DFT results

r²SCAN predicts that PdSi (Pnma) (MnP-type structure, axes b < a < c, in shear on (010) along [100], other stresses relaxed) has a frequency of the softest non-translational phonon mode in a small supercell under 17.5% shear strain (negative values denote imaginary modes) of 1.92 THz. r²SCAN gives MgAl2O4 (Fd-3m) (spinel structure, sheared along [1-10] on (111), with the other stress components free to relax) a min. optical phonon freq. (Γ point, 24.5% shear strain, imaginary if < 0) of 4.17 THz. r²SCAN predicts that WC (P-6m2) (WC-type structure, in shear on (10-10) along [0001], other stresses relaxed) has a frequency of the softest non-translational phonon mode in a small supercell under 14% shear strain (negative values denote imaginary modes) of 3.76 THz. r²SCAN predicts that MgF2 (P42/mnm) (rutile-type, pulled along [100] with all other stress components at zero) has a frequency of the softest non-translational phonon mode in a small supercell under 22.5% tensile strain (negative values denote imaginary modes) of 2.29 THz. r²SCAN gives BeTe (F-43m) (stretched along [100], otherwise unconstrained) (remark: past the first instability in r2SCAN) a frequency of the softest non-translational phonon mode in a small supercell under 30% tensile strain (negative values denote imaginary modes) of -1.67 THz, a frequency of the softest non-translational phonon mode in a small supercell under 32.5% tensile strain (negative values denote imaginary modes) of -2.69 THz, a frequency of the softest non-translational phonon mode in a small supercell under 35% tensile strain (negative values denote imaginary modes) of -3.99 THz and a frequency of the softest non-translational phonon mode in a small supercell under 40% tensile strain (negative values denote imaginary modes) of -6.66 THz. r²SCAN predicts that ZrN (Fm-3m) (uniaxial tension along [100] superimposed on a constant hydrostatic pressure of 4 GPa, other stress components relaxed, stress and strain relative to the hydrostatic state) (remark: past the first instability in r2SCAN) has a frequency of the softest non-translational phonon mode in a small supercell under 10% tensile strain (negative values denote imaginary modes) of -1.79 THz and a frequency of the softest non-translational phonon mode in a small supercell under 12.5% tensile strain (negative values denote imaginary modes) of -6.97 THz. r²SCAN gives SiC (P63mc) (wurtzite structure, in tension along [10-10], other stresses relaxed) a frequency of the softest non-translational phonon mode in a small supercell under 15% tensile strain (negative values denote imaginary modes) of 5.84 THz. r2SCAN+rVV10 predicts that WS2 (P63/mmc) (2H polytype, in tension along [2-1-10], other stresses relaxed) (remark: the structure may change to another form before the highest stress) has a frequency of the softest non-translational phonon mode in a small supercell under 17.8% tensile strain (negative values denote imaginary modes) of 0.50 THz. GGA-PBEsol gives Co (P63/mmc) (pure shear stress on the (11-22) plane in the [-1-123] direction) a frequency of the softest non-translational phonon mode in a small supercell under 12.2% shear strain (negative values denote imaginary modes) of 1.33 THz. r²SCAN predicts that Ti2AlC (P63/mmc) (MAX phase, [10-10] uniaxial tension, transverse stresses relaxed) (remark: past the first instability in r2SCAN) has a frequency of the softest non-translational phonon mode in a small supercell under 15% tensile strain (negative values denote imaginary modes) of -1.47 THz and a frequency of the softest non-translational phonon mode in a small supercell under 17.5% tensile strain (negative values denote imaginary modes) of -2.17 THz. r²SCAN predicts that TiAl (P4/mmm) (L1_0 structure, (001) plane stretched equally in both in-plane directions, free to relax along its normal) (remark: run without spin, though a magnetic state lies lower at the highest stress) has a frequency of the softest non-translational phonon mode in a small supercell under 4% biaxial strain (negative values denote imaginary modes) of 3.49 THz and a frequency of the softest non-translational phonon mode in a small supercell under 6% biaxial strain (negative values denote imaginary modes) of 1.88 THz. r²SCAN predicts that PtAl2 (Fm-3m) (fluorite-type structure, under a constant hydrostatic pressure of 4 GPa, in tension along [111], other stresses relaxed, stress and strain counted from the hydrostatic state) has a frequency of the softest non-translational phonon mode in a small supercell under 12.5% tensile strain (negative values denote imaginary modes) of 0.26 THz. r²SCAN predicts that CoAl (Pm-3m) (stretched along [110], otherwise unconstrained) (remark: run without spin, though a magnetic state lies lower at the highest stress) has a frequency of the softest non-translational phonon mode in a small supercell under 7.5% tensile strain (negative values denote imaginary modes) of 4.58 THz and a frequency of the softest non-translational phonon mode in a small supercell under 10% tensile strain (negative values denote imaginary modes) of 4.09 THz. r²SCAN gives Ag (Fm-3m) (stretched along [100], otherwise unconstrained) (remark: past the first instability in r2SCAN) a frequency of the softest non-translational phonon mode in a small supercell under 12.5% tensile strain (negative values denote imaginary modes) of 0.95 THz, a frequency of the softest non-translational phonon mode in a small supercell under 20% tensile strain (negative values denote imaginary modes) of -0.78 THz and a frequency of the softest non-translational phonon mode in a small supercell under 30% tensile strain (negative values denote imaginary modes) of -1.69 THz. r²SCAN gives NbAl3 (I4/mmm) (D0_22, constant P = 4 GPa, tension ∥ [100], other stress components relaxed, stress and strain relative to the hydrostatically compressed cell) (remark: past the first instability in r2SCAN) a frequency of the softest non-translational phonon mode in a small supercell under 15% tensile strain (negative values denote imaginary modes) of -1.50 THz.